Calculated properties

Q: What does r2SCAN+rVV10 give for CuGeAsS in R3m?
A: The incompressibility is 80 GPa.

Task: estimate the r2SCAN+rVV10 result for La3Si2O in P-1.
Answer: density 5.36 g/cm³, signed distance to the hull of all other phases (positive above) 66 meV per atom, cohesive energy (E_coh) 5.74 eV atom⁻¹ and density of states at the Fermi level 0.45 per eV per atom